First-principles data

Formula, System, Method, Remark, Shear-type domain boundary energy (Frenkel-Kontorova) [eV/nm], Tensile-type domain boundary energy (Frenkel-Kontorova) [eV/nm], Tensile DW width (FK model) [nm]
an antiparallel bilayer of CdI2-type ZnCl2 sliding from AbC AcB to AbC BaC stacking, "sites lettered from the bottom, anions in capitals", r2SCAN+rVV10, "not checked against measurements; rough, as the fitted sliding curve is poor", 0.401, 0.712, 5.77
"two-layer WSSe stack with atomic planes Se, W, S, S, W, Se from bottom to top, under interlayer sliding from AbA BcB into AbA CaC stacking", "out-of-plane pressure of 1 GPa, stacking labeled bottom to top, anions in uppercase", r2SCAN+rVV10, not checked against measurements, 1.140, 1.810, 5.84
"two-layer MoSSe stack with atomic planes S, Mo, Se, Se, Mo, S from bottom to top, under interlayer sliding from AbA BcB into AbA CaC stacking", "out-of-plane pressure of 8 GPa, stacking labeled bottom to top, anions in uppercase", LDA, not checked against measurements, 1.978, 3.163, 2.98
"GaSe-type Ga2SeTe homobilayer with Se-terminated inner faces, Te-terminated outer faces and Ga pairs mid-layer, sliding from the AbbA BccB to the AbbA CaaC stacking", "anion positions in capital letters, lowest atomic plane first", optB86b-vdW, not checked against measurements; sensitive to the choice of valence shells, 0.718, 1.149, 6.10